First-principles data

## amorphous indium gallium zinc oxide with an atomic ratio of In:Ga:Zn = 1:1:2, Ga atom (bonded to 4 O at 1.81 to 1.91 Å), defect-free, quenched sample 1
r²SCAN results
remark: such values missed their lab check; a learned potential made the glass
quadrupole coupling C_Q of ⁷¹Ga: -17.3 MHz
field-gradient asymmetry η: 0.64

## bare a-InGaZnO4, surface O atom (bonded to Ga, Zn and In, and to Mg of the adsorbate; 2.0 Å below the adsorbate-free surface's top heavy atom) beside reacted MgCp2 (split into C5H5Mg (on O and Zn) and C5H5 (on In)), coverage 0.86 per nm²
r2SCAN on r2SCAN+rVV10 geometries results
remark: one small patch, and a learned potential made the glass; other products may be lower
Bader charge of O (ground state): -1.36 e
Bader charge of O (with the core hole, counting its charge): -0.84 e

## gaseous TiI3, name: titanium triiodide
ωB97M-V//ωB97X-D3(BJ) results
remark: not checked against measurements; unsure, as CCSD(T) disagrees
adiabatic ionization energy: 8.62 eV
adiabatic electron affinity: 2.84 eV

## W on In's site near the interface of amorphous HfO2 on amorphous In3GaZn2O8, 6.6 Å into the amorphous In3GaZn2O8 from interface 1
TASK results
remark: one site in one model; one charge is only metastable; the glass itself may hold the carrier; the same calculation in HSE06 missed its lab check
transition level above valence band of amorphous In3GaZn2O8 (+3/+2): 2.08 eV

## α-cristobalite SiO2(101) with 4.9 NH2 per nm², reaction N-H* + Zr(NMe2)4 → N-Zr(NMe2)3* + HNMe2 (first ligand exchange), 1.63 nm² cell
r2SCAN+rVV10 results
remark: the surface is metastable, as it has a lower form
Bader charge of the reacting H atom at the transition state: 0.49 e
Bader charge of the reacting Zr atom at the transition state: 2.39 e

## an isolated pair of neutral Ga and Nb atoms, lowest electronic state found, head-on collision, by centre-of-mass energy
scalar-relativistic PBE0 results
remark: not checked against measurements
distance of closest approach (at 1000 eV): 0.612 Å
distance of closest approach (at 3000 eV): 0.434 Å

## elementary step CH3CNHCH2* → CH3CNCH2* + H* at the Ni/Si-terminated (111) surface of NiSi
r2SCAN+rVV10//rev-vdW-DF2 results
remark: the same calculation in rev-vdW-DF2 missed its lab check
activation barrier from the adsorbed reactant: 1.03 eV

## vanadium on W's site beside C on S's site in free-standing monolayer 2H-WS2
HSE results
remark: such sites, shapes and spins missed their lab check
Bader charge of the V atom (charge -1): 1.48 e
distance from the C atom to its nearest neighbour, V (charge -1): 1.93 Å
Bader charge of the C atom (charge -1): -0.97 e
net spin moment (charge -2): 1 μB
distance from the V atom to its nearest neighbour, C (charge -2): 1.97 Å
Bader charge of the V atom (charge -2): 1.49 e

## beta-Si3N4 (P6_3/m, #176), As_Si, charge -2, spin 1/2, about C1 symmetry, nucleus: As with 2 N at 1.88 to 1.91 Å, part of the defect and with the most spin
DD-PBE0 on HSE06 geometries results
remark: this charge is never the stable one; the isotropic part lacks core polarization
isotropic ⁷⁵As hyperfine coupling a: 114 MHz
axial ⁷⁵As hyperfine coupling b (A∥ = a + 2b): 248 MHz

## OH-terminated MgO(111) with a bridging OH density of 13.1 nm⁻², Mg atom (bonded to 3 O of the surface) of the adsorbed product of the step O-H* + O-Mg(C5H5)* → (O)2Mg* + CpH (earlier: MgCp2 binds at O-H and loses Cp as CpH), coverage 1.09 per nm²
PBEsol ΔSCF on r2SCAN+rVV10 geometries results
remark: its lab check passed, but had no case like this; the product may have lower forms
core-level Mg 2p3/2 binding-energy shift (relative to the substrate's own line): 1.67 eV

## orthorhombic Hf0.5Zr0.5O2 capacitor with W(001) electrodes, W atom (bonded to 1 O at 2.00 Å and 9 W at 2.65 to 3.32 Å; in the electrode's outer plane that the polarization points away from) in a stack
r²SCAN results
remark: one small model of the interface
Bader charge of W (ground state): 0.36 e

## first transition state in the aqueous cleavage of the B-O bond of B(OH)2-OSi(OH)3 (a cluster model of borosilicate glass) by H3PO4, 3 further explicit waters, etchant at 1 mol/L, associative path; at this point: B-O forms
B3LYP-D4/C-PCM results
B-O distance (bond to the leaving group): 1.400 Å
magnitude of the imaginary frequency: 209 cm-1
B-O distance (forming bond): 1.972 Å
angle between the forming bond and the bond to the leaving group: 100 degrees

## Y,Gd-codoped t-HfO2 (P42/nmc) with 6.25% Y and 6.25% Gd on the cation sublattice and 3.12% of O sites vacant for charge compensation, stress-free, one quasi-random Hf28Y2Gd2O62 cell
r2SCAN+rVV10 results
remark: not checked against measurements; the tetragonal cell is distorted, and is tetragonal only on average
Hill bulk modulus: 216 GPa
Hill shear modulus: 71 GPa

## aqueous conversion of [Sc(C2H5O7P2)(OH)(H2O)3]⁻ (distorted octahedral, singlet, ligand bound by 2 phosphoryl O, protonated at alcohol O and phosphoryl O) to [Sc(C2H4O7P2)(H2O)4]⁻ (octahedral, singlet, ligand bound by 2 phosphoryl O, protonated at alcohol O), balanced by liquid water; ligand, in any protonation state: 1-hydroxyethane-1,1-diphosphonate
LC-ωPBE-D3(BJ)/SMD//B3LYP-D4 with no outer waters results
remark: not checked against measurements
standard Gibbs energy change at 25 °C: 12.9 kJ/mol

## an O vacancy in amorphous In-Ga-Zn oxide (In:Ga:Zn = 10:1:1), 177-atom sample no. 3, Fermi level at the conduction band minimum, against ½O2
r²SCAN results
remark: a learned potential made the glass; not checked against measurements; corrected for the glass's own relaxation
lowest formation energy plus long-range migration barrier (charge +2): 1.95 eV

## otherwise uncovered (10-10) surface of GaN, reaction H* + H* → H2(g) (recombinative desorption) at two bonded surface atoms (Ga-H and N-H), 1.32 nm² cell
RPBE//r2SCAN+rVV10 results
remark: not checked against measurements
reaction energy (to the separated products): 1.57 eV
reaction energy (to the adsorbed products, before desorption): 1.61 eV
desorption energy of the gaseous product: -0.04 eV